Calculated properties

With r2SCAN, we obtain for substitutional In on the Ge site in ZrGeO4 (#125) (substituted fraction x = 1/4) a total magnetic moment per cell of 1 μ_B and a maximum local spin moment of 0.110 μ_B.

With MACE-MPA-0 (machine-learned potential), we obtain for Sr2ZrSnO6 (#87) a formation energy of -2.90 eV atom⁻¹.

With PBE, we obtain for a 2D sheet of WSSe (#164) (2-layer) an EA of 3.29 eV.

Calculations on the (11-20) surface of WC-type MoN (P-6m2) (8.6 Å film) with PBEsol yield a workfunction of 4.42 eV. Measurements on MoN (phase not stated) find a work function of 5.33 eV (capacitor top electrode material).

Calculations on a neutral Al-on-Ru antisite (8-fold site) in Ru3Rh2NiAl6 (C2/m) (24-atom cell) with PBEsol yield a DOS within ~0.4 eV of E_F of 0.291 states/eV per atom.

With PBE, we obtain for a (10-10)-oriented HfZr surface (#166) (3.7 Å thin film) a workfunction of 3.76 eV.

Calculations on Fe3Ni2Au3 (P2/m) with PET-OMat-S (machine-learned potential) (remark: doubtful: the cell and its end members may not have kept one structure) yield a mixing enthalpy with respect to P2/m Fe3Ni5 and P2/m Fe3Au5 of 13.93 meV/atom.

Calculations on Pt4NiPd3Si8 (#6) with RPBE yield a volume of 15.2 Å³ per atom.

With PBE, we obtain for TaMoN2 (#164) a DOS within ~0.2 eV of E_F of 0.391 states/eV per atom and a Fermi-surface average of v_F of 6.187 10⁵ m/s.

With WC, we obtain for rock-salt HfC a DOS within ~0.4 eV of E_F of 0.147 states/eV per atom.

Calculations on a (1 0 0)-oriented Na2CdSnTe4 surface (#121) (8.2 Å thin film) with HSE06@PBE yield a computed smallest valence-to-conduction band gap at the same k-point of 1.753 eV.

Calculations on the neutral Hf self-interstitial in t-HfO2 (48-atom simulation cell) with HSE06@PBE yield a computed largest energy gap near the Fermi level of 3.804 eV and a computed energy gap between occupied and unoccupied states of 1.608 eV. As measured, HfO2 (phase not stated) has a band gap of 6.0 eV (gate dielectric).